bare (110) face of RuAl, surface Ru atom (bonded to 6 Al and 4 Ru, and to Cl of the adsorbate; 0.1 Å above the adsorbate-free surface's top heavy atom; one of 2 alike) beside reacted SiCl2 (split into ClSi (on Al and Ru) and Cl (on Al and Ru)), surface coverage 1.00 nm⁻² / r2SCAN+rVV10 (remark: other products may be lower) / distance from Ru to its nearest bonded Al neighbour: 2.51 Å / Ru-Al bond length (max): 2.66 Å / shortest Ru–Ru bond: 2.93 Å / longest Ru–Ru bond length: 3.03 Å / surface–adsorbate Ru–Cl bond length: 2.48 Å